Computed values

[DFT-LDA] VCrIr6 (space group P-6m2, #187), neutral Ir vacancy (Vac_{Ir}) (site 1 of 2), periodic cell with 24 atoms: density of states within about 0.4 eV of the Fermi level = 0.721 states/eV per atom
[HSE12] LaIrSn3, slab cut parallel to the (100) plane, ~10 Å thick, indexed on the ordered crystal's axes, outermost Sn replaced by Cd: work function = 3.73 eV
[DFT-LDA] Ga2AlB2As5 (space group R3m, #160), Sn-on-Ga substitution (Sn_{Ga}) (site 2 of 2), 1/6 substitution (remark: doubtful: it includes the strain energy of another functional's geometry): substitution energy = 1.56 eV
[DFT-LDA] Sc3S2 (space group R-3c), (0001) surface, 8.8 Å film: work function = 4.26 eV
[rVV10] ordered BiSbS1.5Se1.5 (space group Pmc21, #26): formation energy = -0.36 eV/atom
[vdW-DF2] Hf4Ru7Si6 (space group Im-3m, #229), neutral Hf vacancy (V_{Hf}), periodic cell with 34 atoms: density of states within about 0.4 eV of the Fermi level = 0.747 states/eV per atom
[r²SCAN] MoAl5 (space group R-3c, #167), Hg-on-Al substitution (Hg_{Al}) (next to 9 Al and 3 Mo), 1/40 substitution: lattice constant a = 4.932 Å, lattice constant c = 26.16 Å, mean distance from the doped site to its 12 nearest neighbours = 2.839 Å, change in volume per atom = 0.981 %
[BEEF-vdW] Mg6Sn5Bi (space group C2/m, #12), Zn-on-Sn substitution (Zn_{Sn}) (site 3 of 3), 1/10 substitution (remark: doubtful: it includes the strain energy of another functional's geometry): substitution energy = 0.13 eV